First-principles data

Calculations on a tungsten vacancy in 2H-WSe2 (net spin 2 μB at charge 0 and 3 μB at charge -1, in a metastable form at charge 0) with HISS (remark: the spin is unsure; the carrier changes its orbital on the way; such barriers missed their lab check, and real ones can be far lower) yield an activation barrier for capture of a hole at charge -1, Marcus model of 0.24 eV.
With DFT (r2SCAN), we obtain for an O atom (bonded to 2 In and 2 Zn; 2.60 Å from the defect) at an O vacancy holding two H (charge 0; as two H on metals; the missing O was bonded to 2 In and 2 Zn; nearest metals In at 2.0 Å, Zn at 2.1 Å, Zn at 2.2 Å, In at 2.9 Å and Ga at 3.1 Å) in amorphous oxide with a metal composition of In:Ga:Zn = 1:1:4 (remark: such values missed their lab check; a learned potential made the glass; the sign means little, as η is near 1) a C_Q(¹⁷O) of 2.54 MHz and an asymmetry parameter η of the electric field gradient tensor of 0.97.
With DFT (r2SCAN), we obtain for an O atom (bonded to 4 In; 3.41 Å from the defect) at an O vacancy holding one H (charge -1; as H on metal; the missing O was bonded to 1 In, 2 Ga and 1 Zn; nearest metals Ga at 1.6 Å, Ga at 1.6 Å, Zn at 2.1 Å, In at 2.1 Å and In at 3.7 Å) in amorphous In-Ga-Zn oxide (In:Ga:Zn = 2:1:1) (remark: not checked against measurements; a learned potential made the glass; it may ionize in a larger cell; metals trap two of the electrons, and in HSE06 such forms are almost never as stable as charge +1; without the cell's charged background, about 0.2 eV higher per unit of positive charge; with the core hole its sign may differ) an O 1s binding energy shift in the initial-state approximation, relative to the O mean in the pristine film of 0.08 eV and an initial-state O 1s core-level binding energy shift relative to the same atom in the defect-free structure of 0.09 eV.
With hybrid DFT (HSE06), we obtain for an O vacancy with added 2 H near the interface of La-doped HfO2/SiO2 on Si(001) (0.2 Å into the amorphous HfO2 from interface 2, the first interface of SiO2 with HfO2) (remark: one site in one model; one charge is only metastable; the passivant doesn't stay bonded at the defect; its depth differs with its charge; this method missed its lab check) a (+4/+3) charge transition level above the Si VBM of 1.70 eV and a (+3/+2) charge transition level above the Si VBM of -1.03 eV.
With RPBE//rev-vdW-DF2, we obtain for N(CH3)2 on Si-terminated Mo3Si(110) with 8.9 C atoms per nm² preadsorbed (1.35 nm² cell) (remark: the same calculation in rev-vdW-DF2 missed its lab check on clean surfaces; the surface itself rearranges; may include a further rebuilding of the surface) a ΔEf (vs. CH4(g), NH3(g), H2(g)) of 1.53 eV and a ΔΔE_ads vs. clean surface (positive = weaker binding) of -0.62 eV.
Calculations on the short-circuited Mo(110)/Pca2_1-ZrO2(001)/Mo(110) heterostructure (8 cation planes thick, bcc Mo strained to fit the film, abrupt single-domain model, polarization counted from cubic fluorite, with 1/2 O removed for each outermost cation at its top interface, polarized toward the top interface, at the interface that the polarization points away from) with r2SCAN+rVV10 (remark: not checked against measurements) yield an area-normalised count of contacts from film oxygen to electrode molybdenum of 18.8 per nm², a shortest contact distance between film O and electrode Mo atoms of 2.07 Å, a mean interfacial bond length between film O and electrode Mo of 2.18 Å, an area-normalised count of contacts from film zirconium to electrode molybdenum of 27.5 per nm², a shortest contact distance between film Zr and electrode Mo atoms of 2.93 Å and a mean interfacial bond length between film Zr and electrode Mo of 3.43 Å.
Calculations on a free-standing rock-salt (Fm-3m) MgO(100) slab with 7 cation layers (3×3 cell, bare, doped with 1 Ba for Mg per 79 Å² cell, dopants in the outermost cation layer) with r2SCAN+rVV10 (remark: not checked against measurements) yield a mean change on doping in the bond vectors of cation layer 1, counted from the face near the dopants of 0.20 Å, a mean change on doping in the bond vectors of cation layer 2, counted from the face near the dopants of 0.05 Å, a mean change on doping in the bond vectors of cation layer 3, counted from the face near the dopants of 0.01 Å, a mean change on doping in the bond vectors of cation layer 4, counted from the face near the dopants of 0.00 Å, a mean change on doping in the bond vectors of cation layer 5, counted from the face near the dopants of 0.00 Å and a mean change on doping in the bond vectors of cation layer 6, counted from the face near the dopants of 0.00 Å.
With r2SCAN+rVV10, we obtain for Mn/Ir(111) (single adatom, 1.5% biaxial compression) (remark: not checked against measurements) a lowest hopping diffusion barrier of 0.164 eV.